First-principles data

* bare (10-10) face of GaN, Al atom (in C2H5Al; bonded to C, and to 2 N and Ga of the surface) of reacted AlEt3 (split into C2H5Al (on Ga and N) and 2 × C2H5 (on Ga)), at a coverage of 1.01/nm²: HSE06 ΔSCF on r2SCAN+rVV10 geometries (remark: its lab check passed, but had no case like this; its calibration, in a metal, may not carry over; other products may be lower) Al 2p3/2 BE (vs. E<sub>vac</sub> of the adsorbate-free surface, one-point calibration to experiment) 79.07 eV
* amorphous indium-zinc oxide (2:1 In:Zn), O atom (bonded to 4 In; 3.88 Å from the defect) at interstitial H (charge -1; as a hydroxyl; nearest metals In at 2.4 Å, In at 2.6 Å, Zn at 2.7 Å, Zn at 2.7 Å and In at 2.8 Å): DFT-r2SCAN (remark: not checked against measurements; a learned potential made the glass; it may ionize in a larger cell; metals trap two of the electrons, and in HSE06 such forms are almost never as stable as charge +1; without the cell's charged background, about 0.2 eV higher per unit of positive charge; with the core hole its sign may differ) O 1s BE shift (initial state only) vs. mean O BE of the defect-free film -0.34 eV, O 1s binding energy shift in the initial-state approximation, relative to the same atom without the defect -0.06 eV
* amorphous In-Zn oxide (In:Zn = 1:3), Zn atom (bonded to 5 O at 2.01 to 2.31 Å), defect-free, quenched sample 7: r2SCAN with semicore states (remark: such values missed their lab check; a learned potential made the glass) ⁶⁷Zn quadrupolar coupling constant C_Q 11.7 MHz
* clean Ni(111), ordered monolayer of the amine C12H27N (R-NH2 → RNH2*, R = dodecyl), grafting density 4.81 molecules/nm², 1 per simulation cell: BEEF-vdW on rev-vdW-DF2 geometries (remark: not checked against measurements; uncertain by about 0.2 μB) adsorption-induced change in the spin magnetic moment of the ferromagnetic slab -0.2 μB per molecule
* a-In–Ga–Zn–O with cation ratio In:Ga:Zn = 2:1:3, O atom (neighbours Zn at 1.98 Å (which has 4 O), Zn at 1.98 Å (4 O), Zn at 2.09 Å (4 O), In at 2.10 Å (5 O); 2.54 Å from the defect) at an O vacancy (charge +2; the missing O was bonded to 1 In, 1 Ga and 2 Zn; nearest metals Zn at 2.1 Å, Zn at 2.3 Å, In at 2.4 Å, Ga at 2.4 Å and Zn at 3.3 Å), 1 eV broadening, energies calibrated against the measured ZnO peak: r2SCAN with half a core hole (remark: such values missed their lab check; a learned potential made the glass) O K-edge XANES onset energy at σ = 0.25 Mb 531.36 eV, centroid energy of the O K-edge absorption spectrum between 528 and 548 eV 538.64 eV, location of the 1st of 3 maxima in the O K-edge absorption cross-section 535.5 eV, O K-edge absorption peak energy (2nd of 3 peaks) 537.7 eV, energy position of peak 3 of 3 in the O K-edge absorption spectrum 541.4 eV
* wurtzite Zn<sub>0.67</sub>Mg<sub>0.33</sub>O with 8.33% of the anions replaced by Se, fully relaxed, one Zn<sub>32</sub>Mg<sub>16</sub>O<sub>44</sub>Se<sub>4</sub> SQS, lowest unconstrained polarization switching pathway found for 48 f.u.: DFT (LDA) (remark: not checked against measurements) energy barrier to polarisation reversal, ΔE<sub>b</sub> 52.7 meV per formula unit
* bare (100) face of MgO, F atom (bonded to Mo; one of 2 alike) of intact adsorbed MoF6, at a coverage of 0.71/nm²: r2SCAN ΔSCF on r2SCAN+rVV10 geometries (remark: not checked against measurements; a bond of the surface opens; less sure, as electrons probably drifted into a level that the hole pulls down) chemical shift ΔE<sub>b</sub> of the fluorine 1s binding energy relative to fluorine bonded to molybdenum in MoF<sub>6</sub> vapour -3.94 eV, F 1s core-level shift minus its initial-state part, relative to F bonded to Mo in gas-phase MoF<sub>6</sub> -1.72 eV
* monoclinic HfO<sub>2</sub> in P2<sub>1</sub>/c, monoclinic, Sn<sub>Hf</sub>-O<sub>i</sub> pair, charge +1, spin 1/2, about C1 symmetry, nucleus: O with 3 Hf at 2.03 to 2.11 Å, 4.65 Å from the atom with the most spin: DFT-HSE06 ¹⁷O isotropic hyperfine coupling constant -2.96 MHz, anisotropic part b of the ¹⁷O hyperfine interaction (A∥ = a<sub>iso</sub> + 2b) -2.48 MHz, oxygen-17 quadrupole coupling constant (QCC) -0.84 MHz, EFG asymmetry (V<sub>xx</sub> − V<sub>yy</sub>)/V<sub>zz</sub> 0.55, integrated spin magnetization in the atom's Voronoi volume 0.014 electrons, p contribution to the site's PAW-sphere spin magnetisation 0.012 electrons
* AlSb (F-43m) with Si on 3.12% of the Sb sites (5.4×10²⁰ cm⁻³), periodic array of neutral dopants, at the undoped r2SCAN+rVV10 lattice, no spin-orbit coupling: LAK on r2SCAN geometries (remark: not checked against measurements) E<sub>V</sub> − E<sub>F</sub> 0.177 eV, height of the conduction-band minimum (CBM) above the Fermi energy 1.798 eV
* aniline adsorbed on AlN(10-10), with one F on each top Al and one H on each top N, coverage 1.08 per nm², intact: r2SCAN+rVV10 (remark: not checked against measurements) adsorption energy (negative if bound) -0.87 eV
* single Br atom on pristine freestanding graphene, at the penetration transition state: r2SCAN+rVV10 (remark: bonds of the sheet break open) highest harmonic vibrational frequency of the guest (sheet fixed) 248 cm⁻¹, 2nd highest harmonic wavenumber of the guest with the sheet frozen 139 cm⁻¹
* gaseous TiCl3(O2CH), name: trichloro(formato)titanium: binary-encounter-Bethe (BEB) theory on G0W0 levels//ωB97X-D3(BJ) (remark: not checked against measurements) peak total electron-impact ionisation cross-section 18.0 Å², electron energy at the peak of the ionisation cross section 78 eV
* W diffusion along the Σ13 (510)[001] symmetric tilt grain boundary in bcc Mo: DFT-PBEsol (remark: the same calculation in r2SCAN missed its lab check) segregation energy from the Mo lattice interior, most stable bulk site as reference (negative = stable segregation) 0.00 eV
* ordered Mg<sub>0.5</sub>Zn<sub>0.5</sub>O in Pmc2<sub>1</sub>, orthorhombic, Cl<sub>O</sub>, ordered alloy, 2a site coordinated by 2 Mg and 2 Zn at an average distance of 1.98 Å: r2SCAN with HSE06 band edges + a hydrogenic model with r2SCAN's band mass (remark: the host's gap may be too narrow; this method missed its lab check) (0/+1) CTL above the VBM 3.78 eV, donor ionization energy (0/+1) 0.08 eV
* Se-Ga-Ga-Te-Te-Ga-Ga-Se (bottom to top) Ga<sub>2</sub>SeTe bilayer of GaSe-type layers in AbbA BccB stacking, anion positions in capital letters, lowest atomic plane first: rev-vdW-DF2 (remark: not checked against measurements) electrostatic potential offset between vacuum plateaus (top minus bottom) -37.5 mV, ω<sub>shear</sub> (rigid layers) 13.0 cm⁻¹, ω<sub>LBM</sub> (rigid layers) 22.8 cm⁻¹, mean on-site electrostatic potential of the top layer with respect to that of the bottom layer -38.7 mV
* interstitial C near the interface of Al2O3 on 4H-SiC(0001), 1.7 Å into the amorphous Al2O3 from interface 2, the C face, (000-1), of 4H-SiC against Al2O3, bonded to 1 Al + 2 O at charge 0, bonded to 2 Al + 1 O at charge -4: HISS (remark: one site in one model; includes a wider rearrangement of the stack; its rebonding leaves an atom further out short of a bond; involves a charge that breaks a bond of the interface's own; the defect moves or rebonds away from this site; not converged with the cell's size; the same calculation in HSE06 missed its lab check) effective U for charge state -1 0.14 eV, effective U for charge state -2 2.23 eV
* the gas-phase dissociative electron attachment e⁻ + ScCl2(NHtBu) → ScCl(NHtBu)⁻ (rearranged) + Cl: ωB97M-V//ωB97X-D3(BJ) (remark: not checked against measurements) 0 K thermochemical threshold energy 4.32 eV
* second transition state in the aqueous cleavage of the Si-Sb bond of SiF3-SbH2 (a cluster model of antimony-doped silicon) by F⁻, 3 further explicit waters, etchant at 1 mol/L, associative path; at this point: Si-O forms: B3LYP-D4/C-PCM Si–Sb distance to the leaving group 2.628 Å, abs(ν<sub>imag</sub>) 61 cm⁻¹, Si···O distance for the bond being formed 2.767 Å, angle θ between the incipient bond and the bond to the leaving group (LG) 79 degrees
* S occupying a lattice site of Si with additional H near the interface between a film of SiO<sub>2</sub> and its Si(001) substrate, d<sub>int</sub> = 4.0 Å (in Si, from interface #1): DFT-HSE06 (remark: one site in one model; not checked against measurements) ΔE<sub>rxn</sub> for passivation (ref. molecular H<sub>2</sub>, E<sub>F</sub> at Si midgap, neg. = exothermic) -0.63 eV
* TaN in P-62m, hexagonal, Br<sub>i</sub>, host N forced off its site and replaced there by Br, exposed to 1 bar HBr + 1 bar H<sub>2</sub>, compound formation suppressed: r2SCAN+rVV10 on rescaled r2SCAN geometries (remark: not checked against measurements; the small cell strains the interstitial, raising its energy) log₁₀ c<sub>eq</sub> (dissolved Br atoms per host atom, T = 100 °C) -134.0, log₁₀ c<sub>eq</sub> (dissolved Br atoms per host atom, T = 400 °C) -76.9, log₁₀ c<sub>eq</sub> (dissolved Br atoms per host atom, T = 800 °C) -50.3
* bond-breaking step that turns adsorbed SiCl<sub>2</sub>F<sub>2</sub> into adsorbed SiClF<sub>2</sub> plus chlorine adatom on Si/Ti-terminated Ti<sub>5</sub>Si<sub>3</sub>(0001): harmonic transition-state theory on r2SCAN+rVV10//rev-vdW-DF2 (remark: the same calculation in rev-vdW-DF2 missed its lab check on barriers; run without spin, with rev-vdW-DF2's change with spin added; the program warned about an electronic state; the barrier may be too low, as DFT didn't follow the whole path; it probably has a faster way to split) log10 of the rate constant of the forward reaction in s⁻¹ at 200 °C 8.9, log10 of the rate constant of the forward reaction in s⁻¹ at 300 °C 9.6, log10 of the rate constant of the forward reaction in s⁻¹ at 400 °C 10.1, common logarithm of the rate constant of the back reaction in s⁻¹ per site, at 300 °C and unit coverages -6.9, log₁₀ of the surface reaction probability per collision from the gas phase at 300 °C 0.0
* amorphous InGaZnO4 of low density (5.53 g/cm³), In atom (with a share of the trapped electrons; neighbours O at 2.11, 2.17, 2.21 and 2.54 Å; nearest metal Zn at 2.73 Å; 1.75 Å from the defect) at an O vacancy with one H 3.2 Å away (charge -1; as H on metal; the missing O was bonded to 3 In and 1 Ga; the metals nearest to the vacant site are Zn at 1.4 Å, In at 1.8 Å, In at 2.3 Å, Ga at 3.0 Å and Ga at 3.5 Å): LAK on r2SCAN geometries (remark: such values missed their lab check, which had only other elements; a learned potential made the glass; metals trap two of the electrons, and in HSE06 such forms are almost never as stable as charge +1; includes a lasting rearrangement of the glass) ¹¹⁵In NQCC (C_Q) -292 MHz, electric-field-gradient (EFG) asymmetry η 0.32
* Ge(100)(2×1) with 0.5 ML OH and 0.5 ML H paired on each dimer, with OH confined to one side of the row, Ru atom (in HO4Ru; bonded to 4 O) of reacted RuO4 (turned into HO4Ru (with H from the slab, on Ge)), at a coverage of 0.78/nm²: r2SCAN ΔSCF on r2SCAN+rVV10 geometries (remark: not checked against measurements; other products may be lower; less sure for a transition metal in a compound) Ru 3d5/2 binding-energy shift excluding final-state relaxation, relative to Ru coordinated to 4 O in gaseous RuO<sub>4</sub> -6.05 eV
* fluorite CaF<sub>2</sub>, Y<sub>Ca</sub>-Va<sub>F</sub> pair, most stable geometry for each charge state: DD-r2SCAN (remark: the supercell may bias an open shell's anisotropy; not checked against measurements) lowest (most negative or least positive) strain derivative of the formation energy among defect orientations, (001) biaxial tension, charge state -1, Fermi level at the valence band maximum -81 meV/%, max. slope of formation energy vs. (001) biaxial tensile strain across orientational variants of the defect, q = -1, E<sub>F</sub> = VBM -71 meV/%, lowest slope of formation energy vs. tensile strain among defect orientations, uniaxial stress along [110], charge -1, Fermi level at the valence band maximum -23 meV/%, strain coefficient of the formation energy (tension positive) for uniaxial loading along [110] with free lateral relaxation, most positive over orientations, charge -1, Fermi level at E<sub>V</sub> -18 meV/%
* ferroelectric t-PbZr<sub>0.5</sub>Ti<sub>0.5</sub>O<sub>3</sub>(001) (P4mm) between (001)-oriented nickel plates with no voltage across them, 17 cation planes thick, ending in (Zr,Ti)O2, ordered alloy, fcc Ni strained to fit the film, abrupt single-domain model, planes counted from the interface that the polarization points away from: r2SCAN+rVV10 (remark: not checked against measurements) out-of-plane polar displacement of cations relative to anions in cation layer 1 0.29 Å, out-of-plane polar displacement of cations relative to anions in cation layer 2 0.35 Å, out-of-plane polar displacement of cations relative to anions in cation layer 3 0.30 Å, out-of-plane polar displacement of cations relative to anions in cation layer 4 0.39 Å, out-of-plane polar displacement of cations relative to anions in cation layer 5 0.30 Å, out-of-plane polar displacement of cations relative to anions in cation layer 6 0.39 Å
* first transition state in the aqueous oxidation of the Si-H bond of SiH(SiH3)2-H (a cluster model of silicon) by H2O2, 4 further explicit waters, etchant at 1 mol/L, multistep oxidation; at this point: Si-O forms and 2 H transfers: ωB97M-V/SMD//B3LYP-D4 Wiberg bond index (WBI) for the Si-H bond to the departing group 0.90, partial charge on the central Si from IAO population analysis 0.34 e, IAO charge on the leaving H -0.15 e, WBI of the forming Si–O bond 0.26
* alpha-Al<sub>2</sub>O<sub>3</sub> in R-3c, rhombohedral, Ca<sub>Al</sub>-Hf<sub>Al</sub> pair, charge 0, atom: Ca with 6 O at 2.06 to 2.36 Å, part of the defect: PBEsol ΔSCF on r2SCAN geometries (remark: such values missed their lab check, which had only other elements) Ca 2p core-level shift with respect to Ca_Al in the -1 charge state 0.58 eV
* bare monoclinic ZrO2(-111), C atom (bonded to H, 2 C and Mg; one of 3 alike) of intact adsorbed MgCp2, coverage 0.75 per nm²: r2SCAN on r2SCAN+rVV10 geometries (remark: partly dissociated, with a bond stretched by over 18%) ground-state Bader charge of C -0.26 e, Q<sub>Bader</sub> of C (final state, incl. core-hole charge) -1.32 e, ΔN<sub>Bader</sub> of the adsorbate (core-hole state minus ground state, overestimates charge transfer) 0.19, max–min spread in initial-state C 1s chemical shifts among like atoms 0.06 eV
* beta-Ga<sub>2</sub>O<sub>3</sub> in C2/m, monoclinic, Sn<sub>Ga</sub>-Va<sub>O</sub> pair, Ga site with 6 O at avg. 2.00 Å and O site with 4 Ga at avg. 2.01 Å, spin moment 1 μB for charge +2 and 0 μB for charge +1, metastable state at charges +2 and +1: HISS (remark: one charge is never the lowest (negative U); the pair isn't bound at some charges; such values missed their lab check) full width at half maximum of the emission band at 0 K for electron capture at charge +2 0.48 eV
* P63mc ZnO containing 2.6×10²¹ cm⁻³ of Tl_Zn substitutional defects (6.25% of Zn sites), neutral dopants in a periodic supercell, undoped r2SCAN lattice parameters, without SOC: HSE06 on r2SCAN geometries (remark: not checked against measurements; its carriers are neither clearly free nor bound) theoretical mean energy of the majority-spin in-gap impurity band above the valence band maximum 2.27 eV, theoretical E<sub>bottom</sub>(in-gap impurity band, majority spin) − E<sub>V</sub> 1.20 eV, theoretical energy from the top of the valence band to the top of the majority-spin impurity band within the bandgap 2.67 eV, occupied fraction of the impurity-derived majority-spin gap states 89 %, Tl contribution to the majority-spin impurity band in the band gap 35 %, combined contribution of the sites adjacent to the Tl dopant to the spin-majority defect band in the gap 45 %
* clean Ru(0001), band of the C-H stretch of CH bonded to two C and O (one mode per cell) at the reacting site after the step AlMe2(OiPr) → AlMe(OiPr)* + Me*, cell covering 1.0 square nanometres: DFT-PBEsol (remark: such values missed their lab check in r2SCAN+rVV10; the product may have lower forms) harmonic vibrational frequency 2767 cm⁻¹
* SiC in F-43m, in shear on (110) along [1-10], other stresses relaxed: DFT-PBEsol true stress in shear at 21% strain 22.3 GPa, true stress in shear at 24.5% strain 25.0 GPa, true stress in shear at 28% strain 27.7 GPa, true stress in shear at 31.5% strain 30.1 GPa, true stress in shear at 35% strain 31.8 GPa, true stress in shear at 38.5% strain 32.9 GPa